Simulation summary

formula	system	theory	remark	result
SiO2/GaN(1-100) interface with a nearby nitrogen vacancy	3.3 Å deep in GaN, measured from interface 1, 4-fold coordinated by Ga	HISS	one site in one model; a metastable level in HSE06; the same calculation in HSE06 missed its lab check	transition level above valence band of GaN (+3/+2) 0.98 eV; transition level above valence band of GaN (+2/+1) 0.93 eV
SiO2/Si0.75Ge0.25(110) interface with the Si0.75Ge0.25 strained to Si	Si dangling bond (backed by three Si, a centre of the Pb family) near the interface, 0.9 Å into the Si0.75Ge0.25 from interface 1, total charge 0, reaction: Si-H + H′2 → Si-H′ + HH′	HSE06	one path at one site in one model; this method missed its lab check	energy of the initial state relative to the neutral passivated site alone and H2 in the gas 0.11 eV; energy of the transition state relative to the neutral passivated site alone and H2 in the gas 2.74 eV; energy of the final state relative to the neutral passivated site alone and H2 in the gas 0.12 eV
amorphous indium gallium zinc oxide with an atomic ratio of In:Ga:Zn = 4:1:1	Zn atom (bonded to 4 O at 1.90 to 2.05 Å), defect-free quenched configuration #6	LAK on r²SCAN geometries	such values missed their lab check; a learned potential made the glass	quadrupole coupling C_Q of ⁶⁷Zn -14.8 MHz
reaction Ir(C2H4)2(acac)* → Ir(C2H4)(acac)* + C2H4* on Ir(211) precovered with 7.7 NH per nm²	1.82 nm² cell, acac: acetylacetonate	harmonic transition-state theory on rev-vdW-DF2	this method missed its lab check on clean surfaces' barriers; the barrier may be far too high, as the path may not begin at the reactant's lowest pose; may be too fast, as any rise to the separated fragments isn't counted	log10 of the forward rate constant in s⁻¹ (200 °C) 6.5; log10 of the forward rate constant in s⁻¹ (300 °C) 7.8; log10 of the forward rate constant in s⁻¹ (400 °C) 8.7